First-principles data

[r²SCAN] Si: silicon with 1 Ga, 1 N and 2 H added, and 1 Si removed, structure ee28ef: energy referenced to the starting point = -3.45 eV
[VASP (PBEsol)] 10^19.5 cm⁻³ Al-doped 4H-SiC from growth at 1550 °C and anion share 1: log10 p (cm^-3) = 18.75, acceptor transition level relative to the VBM = 0.160 eV, μ − μ_sat = -0.400 eV